Computed values

At the DFT-HSE06 level, a pair made of Fe incorporated on the Ga sublattice and the Ga vacancy (Fe_Ga–V_Ga) in alpha-GaN (charge -3, spin 5/2, about C1 symmetry, nucleus: Ga with 4 N at 1.93 to 1.96 Å, 3.18 Å from the atom with the most spin) (remark: the isotropic part lacks core polarization) shows a ⁶⁹Ga isotropic hyperfine coupling of 5.74 MHz and a ⁶⁹Ga anisotropic hyperfine parameter b (A∥ = a + 2b) of 0.85 MHz.